Calculations on strontium cerate (space group P3m1) with PBE yield a static dielectric constant ε$_{0}$ of 28.
Calculations on quartz (silica) (space group P3$_{2}$21) ((0001) in-plane biaxial strain of +1.6%) with PBE yield a static dielectric constant ε$_{0}$ of 5. Experimentally, unstrained SiO2 (α-quartz, P3121) has a static permittivity of 4.6 (single crystal).
With r²SCAN+D3(BJ)-ATM, we obtain for TiO2 (space group Fd-3m) a static dielectric constant ε$_{0}$ of 7. When TiO2 (tetragonal) is measured, the static permittivity is 100 (at 1 MHz).
Calculations on alpha-cesium chloride (space group Pm$\bar{3}$m) with PBEsol yield a static dielectric constant ε$_{0}$ of 8. In the lab, it shows a static permittivity of 7.2 (table mostly at 300 K).
With PBE, we obtain for zinc-blende silicon carbide ((001) in-plane biaxial strain of +0.5%) a static dielectric constant ε$_{0}$ of 10. In the lab, unstrained SiC (cubic, F-43m) shows a static permittivity of 9.72 (298 K, infrared).
With LDA, we obtain for Ca2TiSnO6 (space group I4/m) a static dielectric constant ε$_{0}$ of 48.
Calculations on the potassium silver bromide K$_{2}$AgBr$_{3}$ (space group P$\bar{3}$m1) with PBEsol yield a static dielectric constant ε$_{0}$ of 7.
Calculations on TeO2 (space group P43212) (+1.6% biaxial strain in the (001) plane, other dimensions held) with PBE yield a static dielectric constant ε$_{0}$ of 24. In the lab, unstrained TeO2 (paratellurite, P41212) shows a static permittivity of 23.44 (single crystal, 300 K).
With PBE, we obtain for ordered Sc$_{0.5}$In$_{0.5}$N (space group R$\bar{3}$m) a static dielectric constant ε$_{0}$ of 49.
Calculations on BaS2 (space group C2/c) with PBEsol yield a static dielectric constant ε$_{0}$ of 10.
With PBEsol, we obtain for zinc-blende beryllium selenide (under uniaxial strain of +2% in the [110] direction, other dimensions fixed) a static dielectric constant ε$_{0}$ of 8.
With PBEsol, we obtain for ordered AlP$_{0.25}$As$_{0.75}$ (space group Pmm2) (+3% biaxial (001) strain at constant perpendicular cell length) (remark: doubtful) a static dielectric constant ε$_{0}$ of 12.
Calculations on CsCaH3 (space group Pm-3m) with PBEsol yield a static dielectric constant ε$_{0}$ of 10.
Calculations on GeSiO4 (space group Cmmm) (+1% biaxial strain in the (001) plane) with PBEsol yield a static dielectric constant ε$_{0}$ of 13.
Calculations on AlBNP (space group P$\bar{6}$m2) (+4.5% shear, axes [1$\bar{1}$00] and [11$\bar{2}$0]) with PBE+D3(BJ) (remark: doubtful) yield a static dielectric constant ε$_{0}$ of 16.
Calculations on the lithium calcium gallium fluoride LiCaGaF$_{6}$ (space group P$\bar{3}$1c) with PBE yield a static dielectric constant ε$_{0}$ of 7.
Calculations on CuAu-ordered Ga$_{0.5}$Al$_{0.5}$As (+2% biaxial (001) strain at constant perpendicular cell length) with PBE (remark: doubtful) yield a static dielectric constant ε$_{0}$ of 16.
With PBEsol, we obtain for PZT 50/50 (space group R3m) a static dielectric constant ε$_{0}$ of 140. In the lab, PbZr0.5Ti0.5O3 (alloy) shows a static permittivity of 625 (bulk ceramic).
With PBEsol, we obtain for the copper gallium aluminum oxide Cu$_{2}$GaAlO$_{4}$ (space group P2/m) a static dielectric constant ε$_{0}$ of 10.
With PBE, we obtain for ordered Mg$_{0.75}$Zn$_{0.25}$O (space group Cmmm) ((001) in-plane biaxial strain of +2.4%) a static dielectric constant ε$_{0}$ of 18.
Calculations on GeSi$_{5}$C$_{6}$ (space group P31m) with PBE yield a static dielectric constant ε$_{0}$ of 11.
With PBEsol, we obtain for scotlandite (lead sulfite) a static dielectric constant ε$_{0}$ of 33. As measured, PbSO3 (phase not stated) has a static permittivity of 17.9.
Calculations on the lutetium yttrium oxide LuYO$_{3}$ (space group P3m1) with PBEsol yield a static dielectric constant ε$_{0}$ of 19.
Calculations on cesium hexachlorogermanate (space group Fm$\bar{3}$m) with PBEsol yield a static dielectric constant ε$_{0}$ of 6.